O vacancy with added N near the amorphous Al₂O₃/amorphous InGa₃Zn₂O₈ interface, 0.4 Å deep in a-Al₂O₃, measured from interface 2 | HSE06 (remark: one site in one model; includes a wider rearrangement of the stack; a lower structure may be missing; an unsure charge correction; not checked against measurements) | reaction energy for defect passivation using N₂ molecules as source or sink of atoms, Fermi level at the middle of the amorphous InGa₃Zn₂O₈ band gap (exothermic negative): 0.64 eV | defect passivation energy using NH₃ precursor, 3/2 H₂ released, mid-gap Fermi level of amorphous InGa₃Zn₂O₈ (negative = energy released): 1.75 eV
O vacancy with added N near the amorphous HfO₂/amorphous In₂O₃ interface, 1.3 Å deep in a-In₂O₃, measured from interface 1 | HISS (remark: one site in one model; a nearby site is lower; a lower state of another sort isn't counted; a lower structure may be missing; includes a wider rearrangement of the stack; an unsure charge correction; not checked against measurements) | reaction energy for defect passivation using N₂ molecules as source or sink of atoms, Fermi level at the middle of the amorphous In₂O₃ band gap (exothermic negative): -0.61 eV | defect passivation energy using NH₃ precursor, 3/2 H₂ released, mid-gap Fermi level of amorphous In₂O₃ (negative = energy released): 0.62 eV
an O vacancy with added N near the interface of amorphous Al2O3 on amorphous InGaZnO4, 1.2 Å into the amorphous Al2O3 from interface 1 | HISS (remark: one site in one model; includes a wider rearrangement of the stack; a lower structure may be missing; not checked against measurements) | reaction energy for defect passivation using N₂ molecules as source or sink of atoms, Fermi level at the middle of the amorphous InGaZnO₄ band gap (exothermic negative): 2.84 eV | defect passivation energy using NH₃ precursor, 3/2 H₂ released, mid-gap Fermi level of amorphous InGaZnO₄ (negative = energy released): 4.06 eV
O vacancy with added N near the amorphous Al₂O₃/amorphous InGaZn₄O₇ interface, 0.7 Å deep in a-Al₂O₃, measured from interface 1 | HISS (remark: one site in one model; includes a wider rearrangement of the stack; a lower structure may be missing; not checked against measurements) | reaction energy for defect passivation using N₂ molecules as source or sink of atoms, Fermi level at the middle of the amorphous InGaZn₄O₇ band gap (exothermic negative): 3.22 eV | defect passivation energy using NH₃ precursor, 3/2 H₂ released, mid-gap Fermi level of amorphous InGaZn₄O₇ (negative = energy released): 4.44 eV
oxygen vacancy with incorporated nitrogen near the interface of amorphous SiO₂ on amorphous InGaZnO₄, model 2, 1.8 Å deep in a-SiO₂, measured from interface 2 | HSE06 (remark: one site in one model; not checked against measurements) | reaction energy for defect passivation using N₂ molecules as source or sink of atoms, Fermi level at the middle of the amorphous InGaZnO₄ band gap (exothermic negative): 3.36 eV | defect passivation energy using NH₃ precursor, 3/2 H₂ released, mid-gap Fermi level of amorphous InGaZnO₄ (negative = energy released): 4.47 eV
O vacancy with added N near the amorphous HfO₂/amorphous InGaZn₄O₇ interface, 6.7 Å deep in a-InGaZn₄O₇, measured from interface 1 | r2SCAN (remark: one site in one model; a lower structure may be missing; includes a wider rearrangement of the stack; not checked against measurements) | reaction energy for defect passivation using N₂ molecules as source or sink of atoms, Fermi level at the middle of the amorphous InGaZn₄O₇ band gap (exothermic negative): 3.20 eV | defect passivation energy using NH₃ precursor, 3/2 H₂ released, mid-gap Fermi level of amorphous InGaZn₄O₇ (negative = energy released): 4.19 eV
O vacancy with added N near the amorphous HfO₂/amorphous In₃GaZn₂O₈ interface, 2.9 Å deep in a-In₃GaZn₂O₈, measured from interface 1 | HISS (remark: one site in one model; includes a wider rearrangement of the stack; a lower structure may be missing; not checked against measurements) | reaction energy for defect passivation using N₂ molecules as source or sink of atoms, Fermi level at the middle of the amorphous In₃GaZn₂O₈ band gap (exothermic negative): 3.07 eV | defect passivation energy using NH₃ precursor, 3/2 H₂ released, mid-gap Fermi level of amorphous In₃GaZn₂O₈ (negative = energy released): 4.29 eV
O vacancy with added N near the amorphous HfO₂/amorphous InGa₃Zn₂O₈ interface, 5.8 Å deep in a-HfO₂, measured from interface 1 | HISS (remark: one site in one model; a lower structure may be missing; includes a wider rearrangement of the stack; not checked against measurements) | reaction energy for defect passivation using N₂ molecules as source or sink of atoms, Fermi level at the middle of the amorphous InGa₃Zn₂O₈ band gap (exothermic negative): 0.90 eV | defect passivation energy using NH₃ precursor, 3/2 H₂ released, mid-gap Fermi level of amorphous InGa₃Zn₂O₈ (negative = energy released): 2.12 eV